First-principles data

(10-12)[1-210] symmetric tilt grain boundary in hcp Ru, loading along the GB normal at 0 K, no Poisson relaxation, 32-site bicrystal cell, narrowest dimension 2.7 Å, GB separation 13 Å, cutoff 450 eV, strain from clean bicrystal length L0, σ > 0 in tension | r²SCAN | stress along the loading direction at 0% strain 0.0 GPa | stress along the loading direction at 3% strain 14.0 GPa | stress along the loading direction at 6% strain 24.5 GPa | stress along the loading direction at 9% strain 32.1 GPa | stress along the loading direction at 12% strain 36.7 GPa | stress along the loading direction at 12.75% strain 37.2 GPa
the gas-phase reaction HN(CH3)2 + Si(NH2)(OSiH3)3 → NH3 + Si(OSiH3)3(N(CH3)2), second reactant: a molecular model of an amino group on oxide; surface modeled: silicon oxynitride | transition-state theory with Eckart tunneling on PW6B95-D3(BJ)//ωB97X-D3(BJ) (remark: not checked against measurements; part of the path wasn't followed, so the barrier may be higher) | log10 of the high-pressure-limit rate constant (cm³ molecule⁻¹ s⁻¹) at 100 °C -29.3 | log10 of the high-pressure-limit rate constant (cm³ molecule⁻¹ s⁻¹) at 200 °C -26.8 | log10 of the high-pressure-limit rate constant (cm³ molecule⁻¹ s⁻¹) at 300 °C -25.0 | log10 of the high-pressure-limit rate constant (cm³ molecule⁻¹ s⁻¹) at 400 °C -23.7
amorphous HfO2 with 6.7 OH per nm², tetrakis(dimethylamido)hafnium adsorbed on a full inhibitor layer of butanethiol (bound by BuSH + OH* → C4H9S* + H2O; 3.3 per nm²), 1.19 nm² cell, gas at 10 Pa | transition-state theory on HSE06-D3(BJ)//r²SCAN+rVV10 (remark: not checked against measurements; one patch of a glass that a learned potential made; with estimated vibrations) | log₁₀ of the equilibrium fractional surface coverage of the undissociated molecule at 250 °C, reactions excluded -7.5
cobalt disilicide in Fm-3m, fluorite structure, [100] tension at a constant hydrostatic pressure of 8 GPa, other stress components relaxed, stress and strain relative to the hydrostatic state | r²SCAN (remark: run without spin, though a magnetic state lies lower at the highest stress) | enthalpy per atom at 1% tensile strain relative to zero strain 0.6 meV/atom | enthalpy per atom at 2.5% tensile strain relative to zero strain 3.5 meV/atom | enthalpy per atom at 5% tensile strain relative to zero strain 13.0 meV/atom | enthalpy per atom at 7.5% tensile strain relative to zero strain 27.9 meV/atom | enthalpy per atom at 10% tensile strain relative to zero strain 47.5 meV/atom | enthalpy per atom at 12.5% tensile strain relative to zero strain 71.1 meV/atom